## IrVO5 in Pnma
r²SCAN+U results
bulk modulus: 101 GPa

## MgHg4Te5 in I-4, temperature: 300
Boltzmann equation in the hybrid HSE06 results
mean lattice thermal conductivity in HSE06 at 300 K: 0.956 W/(m K)
lattice thermal conductivity in its worst direction at 300 K by the Boltzmann equation in HSE06: 0.88 W/(m K)
ratio of the best direction's lattice thermal conductivity to the worst's at 300 K by the Boltzmann equation in HSE06: 1.12
mean width of the phonons, as a share of their frequency, at 300 K by the Boltzmann equation in HSE06: 6.62 %
share of the lattice thermal conductivity that is tunnelling between modes at 300 K by the Boltzmann equation in HSE06: 9.20 %

## Ti5Al2CN2 in R-3m, (10-11) surface plane
DFT (r2SCAN) results
surface energy: 2.1 J/m²

## Rh4GaGe3 in R3
r²SCAN, from the Fermi surface results
mean plasma frequency: 2.94 eV

## Sr6HfSe8 in Fm-3m, temperature: 300, grain: 20, mass of: Se, mass: 35.0
Boltzmann equation in r²SCAN, with Se's mass set to 35 results
mean lattice thermal conductivity at 300 K by the Boltzmann equation in r2SCAN, with one element's mass changed: 3.61 W/(m K)
lattice thermal conductivity in its best direction at 300 K by the Boltzmann equation in r2SCAN, with one element's mass changed: 3.61 W/(m K)
lattice thermal conductivity in its worst direction at 300 K by the Boltzmann equation in r2SCAN, with one element's mass changed: 3.61 W/(m K)
ratio of the best direction's lattice thermal conductivity to the worst's at 300 K by the Boltzmann equation in r2SCAN, with one element's mass changed: 1.00
mean lattice thermal conductivity with one isotope of each element at 300 K by the Boltzmann equation in r2SCAN, with one element's mass changed: 3.64 W/(m K)
mean width of the phonons, as a share of their frequency, at 300 K by the Boltzmann equation in r2SCAN, with one element's mass changed: 1.35 %

## BiInTeO6 in P-31c
G0W0@r²SCAN (with r²SCAN's spin-orbit coupling added) results
calculated least direct gap by G0W0 with spin-orbit coupling: 3.82 eV
calculated excess of the least direct gap over the band gap by G0W0 with spin-orbit coupling: 0.34 eV

## LiCd2InSe4 in Pmn21
DFT (r2SCAN) results
calculated least direct gap: 1.69 eV

## Ca2ZrO4 in Pbam
r²SCAN with the gap of HSE06, with independent particles results
film's extinction coefficient k at 193 nm: 0.19
film's refractive index n at 193 nm: 2.59

## gamma-GaSe, (11-20) surface plane
r²SCAN+D4 results
surface energy: 0.8 J/m²

## BaGa2As2 in P2/m, temperature: 600
a constant relaxation time in r²SCAN with spin-orbit coupling results
Seebeck coefficient without doping at 600 K: -34 μV/K

## Cs3SnTe3 in C2/c
r²SCAN+rVV10 results
lattice thermal conductivity in its best direction at 300 K by the Boltzmann equation in r2SCAN: 0.34 W/(m K)

## SrGa2As2 in P2/m
DFT (r2SCAN) results
bulk modulus: 57 GPa

## Dy2NiTcO6 in P21/c
r²SCAN+U results
formation energy: -2.8 eV per atom

## La2Zr2O7 in Fd-3m
DFT (r2SCAN) results
lattice thermal conductivity in r2SCAN at 300 K in the best direction: 2.44 W/(m K)

## RhPd2Be3 in P4/mmm, (102) surface plane
DFT (r2SCAN) results
work function: 4.5 eV

## ilmenite AgSbO3 in R-3
HSE06 with spin-orbit coupling, on the junction's k-mesh results
calculated band gap of the junction's crystal, with spin-orbit coupling: 1.79 eV

## Ba4In2Te2Se5 in P4/mbm
derived from AMSET without the carriers' screening of phonons (r²SCAN's bands fitted to HSE06's, with spin-orbit coupling), and from the phonons' Boltzmann equation (r²SCAN) results
peak figure of merit with electrons at 600 K for the lattice scaled from 300 K: 0.276

## Mg3CdS4 in P-43m
DFT (r2SCAN) results
lattice thermal conductivity in its best direction at 300 K by the Boltzmann equation in r2SCAN: 12.88 W/(m K)
rise in the lattice thermal conductivity in r2SCAN at 300 K with one isotope of each element: 3.4 %

## Nb2PdAl3 in P63/mmc
DFT (PBEsol) results
phonon-limited resistivity at 300 K along the best direction: 8.00 μΩ cm
ratio of the highest to the lowest resistivity by direction: 4.35
phonon-limited resistivity at 77 K by Ziman's formula: 1.99 μΩ cm
rise of the phonon-limited resistivity with temperature at 300 K: 0.384 % per K
Drude lifetime of the electrons at 300 K: 35.2 fs
plasma energy in PBEsol: 2.91 eV

## Pb2Tm6MnS14 in P3
Boltzmann equation in r²SCAN results
share of the lattice thermal conductivity that is tunnelling between modes at 300 K by the Boltzmann equation in r2SCAN: 29.67 %
mean width of the phonons, as a share of their frequency, in r2SCAN at 300 K: 3.2 %

## AcIr3Ga2 in P6/mmm
phonons alone in r²SCAN, at 300 K results
mean free path of electrons at 300 K in r2SCAN: 6.0 nm

## KTiPSe5 in C2/m
r²SCAN+rVV10 results
volume: 28 Å³ per atom

## LiGaTiO4 in Imma
r²SCAN+U results
volume: 10 Å³ per atom

## InSiO3 in P-31m
hybrid DFT (HSE06) results
lattice thermal conductivity in its best direction at 300 K by the Boltzmann equation in HSE06: 30.08 W/(m K)

## Sc6MgNi2 in Immm, (100) surface plane, no spin
DFT (r2SCAN) results
surface energy: 1.2 J/m²

## Fe6Ge2Si in P-62m, (10-11) surface
DFT (r2SCAN) results
work function: 4.3 eV

## Sr2Ta2O7 in Cmcm
HSE06, of the electrons alone, at long wavelengths results
birefringence: 0.069
refractive index: 1.971

## Hf2(CN2)N2 in P-3m1
Boltzmann equation in r²SCAN results
share of the lattice thermal conductivity that is tunnelling between modes at 300 K by the Boltzmann equation in r2SCAN: 5.75 %
ratio of the lattice thermal conductivity in r2SCAN at 300 K in the best direction to that in the worst: 1.24
lattice thermal conductivity in r2SCAN at 300 K in the worst direction: 3.11 W/(m K)
mean width of the phonons, as a share of their frequency, in r2SCAN at 300 K: 3.6 %
mean lattice thermal conductivity at 300 K by the Boltzmann equation in r2SCAN: 3.59 W/(m K)

## BiInTe in P21/m
hybrid DFT (HSE06) results
calculated least direct gap: 1.05 eV
density: 7.01 g/cm³
energy above competing phases: 13 meV/atom

## Ti2NbBi in P4/mmm
DFT (r2SCAN) results
ratio of the second-greatest to the greatest of the three principal plasma energies: 0.75
share of sunlight that a flat surface absorbs: 43 %
transmittance of daylight through a film 10 nm thick: 18 %
plasmonic quality −ε1/ε2 at 633 nm: 0.00
reflectance at 633 nm: 53 %
contrast of the reflectance between polarisations at 633 nm: 7 points

## Sb2Te2S in R-3m
strained cells' levels (r²SCAN, without spin-orbit coupling) results
holes' deformation potential: 5.8 eV

## ZrNiAl-type LaPdSn, (11-21) surface plane
DFT (r2SCAN) results
surface energy: 1.0 J/m²